## Cu7Nb6 in R-3m
r2SCAN results
density: 8.87 g/cm³
energy above competing phases: 36 meV/atom
cohesive energy: 5.03 eV/atom
states at Fermi level: 0.73 per eV per atom

## Al2Zn3Ag4(12-1) in P-1
r2SCAN results
surface energy: 0.98 J/m²

## Mo5As4 in I4/m
r2SCAN results
width of the hyperbolic range of photon energy: 0.00 eV
chroma C*: 3
lightness L*: 75
redness a*: 3
yellowness b*: 0.0
least plasma energy over polarisations: 2.40 eV

## B19 WIr in Pmma
r2SCAN results
magnetic moment: 0.00 μB per atom